Calculated properties

Task: estimate the rev-vdW-DF2 result for Na2PtSe2 (Cmc21).
Answer: enthalpy of formation -0.80 eV/atom